compound & system & theory & remark & result \\
\hline
N dangling bond bonded to two Si and one Al, close to the interface of Si$_3$N$_4$ on polar Al$_{0.25}$Ga$_{0.75}$N faces & 1.2 Å into the amorphous Si3N4 from interface 1, the metal face, (0001), of Al0.25Ga0.75N against Si3N4, total charge 0, reaction: N-H + H′2 → N-H′ + HH′ & hybrid DFT (HSE06) & one path at one site in one model; an end point may not be fully relaxed; more than one step, with one saddle converged; the path dips below its end; not checked against measurements & back-reaction barrier, E$_b$,rev 1.25 eV \\
gas-phase abstraction Rh(acac)(cod) + H → Rh(CH3C(O)CHC(CH2)O)(cod) + H2 & acac: acetylacetonate, cod: 1,5-cyclooctadiene & ωB97M-V//ωB97X-D3(BJ) & this method missed its lab check on transition metals' reaction enthalpies & heat of reaction ΔH at 298 K -35.5 kJ/mol; molar Gibbs energy change on reaction at 100 °C and a pressure of 1 bar -42.7 kJ/mol; molar Gibbs energy change on reaction at 200 °C and a pressure of 1 bar -45.1 kJ/mol; molar Gibbs energy change on reaction at 300 °C and a pressure of 1 bar -47.8 kJ/mol; molar Gibbs energy change on reaction at 400 °C and a pressure of 1 bar -50.5 kJ/mol \\
a-In–Ga–Zn–O with cation ratio In:Ga:Zn = 3:2:1 & O atom (bonded to 1 In, 2 Ga and 1 Zn; to 1 In and 2 Ga without the defect; 2.98 Å from the defect) at an O vacancy holding one H (charge +1; as H on metal; the missing O was bonded to 2 In and 1 Zn; nearest metals In at 1.9 Å, Zn at 2.3 Å, In at 2.6 Å, Ga at 2.9 Å and Ga at 3.3 Å) & LAK on r2SCAN geometries & such values missed their lab check; a learned potential made the glass; includes a lasting rearrangement of the glass & ¹⁷O NMR quadrupolar coupling parameter C_Q 2.14 MHz \\
surface dissociation step CH$_3$CHCH$_2$N(CH$_3$)CH$_3$* + * → CH$_3$CCH$_2$N(CH$_3$)CH$_3$* + H* on Ni/Si-terminated NiSi(111) & - & optB88-vdW//rev-vdW-DF2 & not checked against measurements & surface reaction energy ΔE, each adsorbate in its own cell -0.09 eV \\
neutral S atom interacting with a neutral Pt atom in vacuum & lowest electronic state obtained, classical binary collision, repulsive part of the potential only, platinum on sulfur at rest, incident energy in the lab frame & scalar-relativistic r2SCAN & not checked against measurements & nuclear stopping power per unit atomic number density at 708 eV 680 eV Å²; nuclear stopping power per unit atomic number density at 2125 eV 1320 eV Å²; nuclear stopping power per unit atomic number density at 7085 eV 2390 eV Å²; nuclear stopping power per unit atomic number density at 21255 eV 3670 eV Å² \\
aqueous cleavage of the Si-O bond of Si(CH(CH3)2)(OH)2-OSiH3 (a cluster model of a low-k film or a silane's monolayer) by water & microsolvated by 3 additional waters, in pure water, associative channel & r2SCAN-D4/SMD//B3LYP-D4 & this method missed its lab check; in ωB97M-V/SMD it lies below a neighboring minimum, so is no barrier from that side & free energy of activation from the separated reactants to the first transition state at 25 °C (Si–O bond formation with 2 hydrogen transfers) 88.5 kJ/mol; free-energy change from the separated reactants to the second transition state (Si–O bond scission accompanied by hydrogen transfer) at 25 °C 94.3 kJ/mol \\
Cd at the (10-12)[1-210] symmetric tilt grain boundary in hcp Ti & one solute atom per 0.81 nm² & RPBE & the same calculation in r2SCAN missed its lab check & min E$_{seg}$ vs. substitutional solute in bulk Ti (E$_{seg}$ < 0: segregation favored) -0.13 eV \\
InGaZnO$_4$ in a low-density amorphous state at 5.24 g/cm³ & Ga atom (neighbours O at 1.84, 1.85, 1.90 and 1.91 Å; nearest metal Zn at 3.07 Å; 2.88 Å from the defect) at interstitial H (charge +1; as a hydroxyl; nearest metals In at 2.4 Å, In at 2.6 Å, Ga at 2.9 Å, Ga at 3.0 Å and Zn at 3.2 Å) & DFT (r2SCAN) & such values missed their lab check; a learned potential made the glass & ⁷¹Ga quadrupolar coupling constant C_Q 28.4 MHz; η$_Q$ 0.26 \\
single-silanol-terminated (101) surface of α-cristobalite SiO$_2$ with a hydroxyl density of 4.9 nm⁻² & etch step (*O)2SnF2 + HF(g) + H2O(g) → (*O)SnF3···*OH + H2O(g) (HF adding across the Sn-O back bond, with H2O as the proton's relay; once the site has reacted with 1 HF; Sn in place of the reacting Si atom; the site also has a dative bond to *OH), 1.63 nm² surface cell & RPBE//r2SCAN+rVV10 & not checked against measurements; a lower adsorbed state, with the proton already passed, may exist & energy of co-adsorption of both molecules prior to reaction (exothermic negative) -0.53 eV \\
iodine-assisted abstraction NH$_3$* + I* → NH$_2$* + HI* on Ni-terminated δ-Ni$_2$Si(100) (axes b < a < c) & - & RPBE//rev-vdW-DF2 & - & barrier height from the separately adsorbed reactants 2.08 eV \\
gas-phase dissociative electron attachment e⁻ + AgCl(PMe3) → AgCl⁻ + PMe3 & - & B2GP-PLYP-D3(BJ)//ωB97X-D3(BJ) & not checked against measurements & minimum energy thermochemically required for the reaction at 0 K 0.48 eV \\
N impurity at the fcc Cu Σ9[1-10](111)/(-1-15) asymmetric tilt grain boundary & 1 solute atom per 1.00 nm² & DFT (r2SCAN) & not checked against measurements & energy change on moving the solute from an interstitial site in bulk Cu to its most stable site on either fracture surface -1.59 eV \\
amorphous In-Zn mixed oxide with a molar In-to-Zn ratio of 1:3 & O atom (bonded to 1 In and 3 Zn; to 4 Zn without the defect; 3.84 Å from the defect) at interstitial H (charge -1; as a hydroxyl; nearest metals Zn at 2.0 Å, Zn at 2.2 Å, Zn at 2.6 Å, In at 2.6 Å and Zn at 2.7 Å) & LAK on r2SCAN geometries & such values missed their lab check; a learned potential made the glass; it may ionize in a larger cell; metals trap two of the electrons, and in HSE06 such forms are almost never as stable as charge +1 & ¹⁷O NMR quadrupolar coupling parameter C_Q 3.20 MHz \\
amorphous Ga-Zn oxide (Ga:Zn = 2:1) & Zn atom (bonded to 4 O; 2.54 Å from the defect) at interstitial H (charge +1; as a hydroxyl; nearest metals Zn at 2.2 Å, Zn at 2.4 Å, Zn at 2.5 Å, Ga at 2.7 Å and Zn at 2.9 Å) & DFT (r2SCAN) & not checked against measurements; a learned potential made the glass; without the cell's charged background, about 0.2 eV higher per unit of positive charge; with the core hole its sign may differ & Zn 1s binding energy shift without final-state effects, relative to the Zn average in the defect-free film 0.20 eV; change in the atom's initial-state Zn 1s binding energy on introducing the defect 0.62 eV \\
gas-phase reaction GeMe3Et → GeHMe3 + C2H4 & - & transition-state theory on r2SCAN-D4//PBE0-D3(BJ) & not checked against measurements & log10 of the first-order rate coefficient at the high-pressure limit, in s⁻¹, at 200 °C -28.7; log10 of the first-order rate coefficient at the high-pressure limit, in s⁻¹, at 300 °C -21.4; log10 of the first-order rate coefficient at the high-pressure limit, in s⁻¹, at 400 °C -16.2 \\
amorphous In-Zn mixed oxide with a molar In-to-Zn ratio of 1:5 & O atom (bonded to 4 Zn; 2.79 Å from the defect) at an O vacancy holding one H (charge -1; as H on metal; the missing O was bonded to 4 Zn; nearest metals Zn at 1.8 Å, Zn at 1.9 Å, Zn at 2.2 Å, Zn at 2.8 Å and Zn at 3.4 Å) & DFT (r2SCAN) & such values missed their lab check; a learned potential made the glass; it may ionize in a larger cell; metals trap two of the electrons, and in HSE06 such forms are almost never as stable as charge +1 & ¹⁷O NMR quadrupolar coupling parameter C_Q -1.80 MHz; η$_Q$ 0.39 \\
clean β-Si$_3$N$_4$(0001) slab & O atom (in OH; bonded to H, and to Si of the surface; donating an H bond to N) of reacted acetic acid (split into C2H3O (on N and Si) and OH (on Si)), adsorbed at an areal density of 0.67/nm² & PBEsol ΔSCF on r2SCAN+rVV10 geometries & its lab check passed, but had no case like this; the surface is metastable, as it has a lower form; other products may be lower & O 1s binding energy (referenced to the vacuum level of the adsorbate-free surface, calibrated to one measured line) 537.38 eV \\
Ti substituting for Hf at the 180° domain wall on (100) in ferroelectric orthorhombic (Pca2_1) Hf$_{0.5}$Zr$_{0.5}$O$_2$ & with the tetragonal pattern reversed and the polar layers in register, cations ordered in planes that alternate along c, charge 0, defect at (0, 0, 0) of the non-polar parent's cell, one defect per 51 Å² of wall & LDA on r2SCAN+rVV10 geometries & not checked against measurements; the wall slides freely from some places; the wall is held partway through a step, so it depends on the defects' spacing & defect binding energy at the domain wall, where positive values favor binding 0.114 eV \\
wz-Al$_{0.67}$Sc$_{0.33}$N with a cation-site B concentration of 16.7% & (0001) film, ε$_{xx}$ = ε$_{yy}$ = +1%, single SQS cell (Al$_{24}$Sc$_{16}$B$_8$N$_{48}$), single ferroelectric domain & DFT (r2SCAN) & not checked against measurements & piezoelectric coefficient e$_{33}$ 2.53 C m⁻²; piezoelectric coefficient e$_{31}$ -0.51 C m⁻²; piezoelectric coefficient e$_{15}$ -0.24 C m⁻²; e31,f -2.08 C m⁻² \\
cyclo[C(CHCH3)CHCHCHCH] adsorbed on Ru(0001) & - & optB88-vdW//rev-vdW-DF2 & the same calculation in rev-vdW-DF2 missed its lab check on binding energies & ΔG$_{ads}$ (harmonic approximation, 200 °C, 10 Pa) -2.14 eV; ΔG$_{ads}$ (harmonic approximation, 300 °C, 10 Pa) -1.84 eV; ΔG$_{ads}$ (harmonic approximation, 400 °C, 10 Pa) -1.55 eV \\
silylation channel of the gas-phase AlF$_3$ + Si$_2$H$_6$ reaction leading to Al(SiH$_3$)F$_2$ + SiH$_3$F & - & ωB97X-D3(BJ) & - & internuclear separation of the reacting Al–F bond in the first reactant 1.64 Å; Mayer bond index for the Al-F bond that reacts in the first reactant 1.15; Hirshfeld partial charge on the Al atom of the first reactant 0.86 e; Si–Si distance of the second reactant's reacting bond 2.33 Å; second-reactant Si–Si Mayer bond order for the bond that reacts 0.95; Hirshfeld partial charge on Si at the reaction site of the second reactant 0.2 e \\
step in which adsorbed C$_2$H$_5$ and adsorbed O react to give adsorbed C$_2$H$_4$ and adsorbed OH on Ir(211) & - & RPBE//rev-vdW-DF2 & not checked against measurements & surface reaction energy ΔE, each adsorbate in its own cell -0.31 eV \\
(11-20)-oriented 180° domain wall in Ga$_{0.750}$Sc$_{0.250}$N with the wurtzite structure & armchair IDB, one random alloy configuration, 240 sites & r2SCAN+rVV10 & - & average bond length of Ga in the domain interior 1.958 Å; average bond length of Sc in the domain interior 2.068 Å; mean Ga bond length at the domain wall 1.955 Å; mean Sc bond length at the domain wall 2.063 Å \\
reaction Co(CH3NC(CH3)NCH2)* → Co* + CH3NC(CH3)NCH2* on Co/Si-terminated CoSi(100) precovered with 6.8 SiCl per nm² & surface cell area 1.17 nm² & RPBE//rev-vdW-DF2 & this method puts whole depositions too far uphill; the layer rearranges into a higher form than its reference, and a lower one may exist; an adsorbed state may be short-lived; the layer has a lower arrangement that the search missed & surface reaction energy ΔE, each adsorbate in its own cell -0.08 eV \\